Calculated properties

hydroxylated monoclinic HfO2(001), with 7.6 bridging OH per nm², Cl atom (bonded to Al, and to Hf of the surface) of intact adsorbed AlCl3, coverage 0.95 per nm²
functional: PBEsol ΔSCF on r2SCAN+rVV10 geometries
remark: not checked against measurements; at best metastable, as a reacted form is lower
Cl 2p3/2 core-level shift (CLS) from the line of Cl bound to Al in gas-phase AlCl3: -2.04 eV

pristine β-Si3N4(0001), Cl atom (in Cl4Si2; bonded to Si) of reacted Si2Cl6 (split into Cl4Si2 (on N and Si) and 2 × Cl (on Si)), adsorbed at an areal density of 0.67/nm²
functional: HSE06 ΔSCF on r2SCAN+rVV10 geometries
remark: not checked against measurements; the surface is metastable, as it has a lower form; other products may be lower
Cl 2p3/2 core-level shift (CLS) from the line of Cl bound to Si in gas-phase Si2Cl6: -0.83 eV

Ru(0001) (clean surface), Cl atom (bonded to 3 Ru of the surface; one of 2 alike) of reacted WCl6 (split into Cl4W (on Ru) and 2 × Cl (on Ru)), adsorbed at an areal density of 0.99/nm²
functional: RPBE ΔSCF on r2SCAN+rVV10 geometries
remark: not checked against measurements; other products may be lower
Cl 2p3/2 binding energy shift relative to Cl bonded to W in gas-phase WCl6 (work function of the adsorbate-free surface added): -1.84 eV

α-cristobalite SiO2(101) with 4.9 Q³ silanols/nm², Cl atom (in Cl3HW; bonded to W; Cl-W 2.27 Å) of the adsorbed product of the step O-WCl4* + AlHMe2 → O-WHCl3* + AlMe2Cl (earlier: WCl5 binds at O-H and loses Cl as HCl), adsorbed at an areal density of 0.61/nm²
functional: r2SCAN ΔSCF on r2SCAN+rVV10 geometries
remark: not checked against measurements; the product may have lower forms; less sure, as electrons probably drifted into a level that the hole pulls down
Cl 2p3/2 core-level shift (CLS) from the line of Cl bound to H in gas-phase HCl: -2.67 eV
Cl 2p3/2 BE shift due to final-state effects, referenced to Cl bound to H in HCl vapor: -2.52 eV